Computed values

reaction HI* + F* → HF* + I* on Ru(0001) precovered with 11.8 F per nm², 1.02 nm² of surface per periodic cell by harmonic transition-state theory on RPBE//rev-vdW-DF2 (remark: an adsorbed state may be short-lived; the barrier may be far too high, as the top wasn't joined to the reactant; a lower path, on which other bonds change too, may exist; no saddle, as the path falls straight to the products) => log10 of the backward rate constant in s⁻¹ (300 °C, per site at unit coverages) -8.9